Calculated properties

[GGA-PBE] Zr2CrB2 [P4/mbm], spins ferromagnetic: a-axis length = 6.208 angstrom, lattice parameter c = 3.409 angstrom, mass density = 6.473 g/cm^3, average nearest-neighbour interatomic distance = 2.243 angstrom
[GGA-PBE] Sr2Hf2Pb2Bi [Cc], +1.5% shear deformation between [001] and [010]: calculated energy gap = 0.00 eV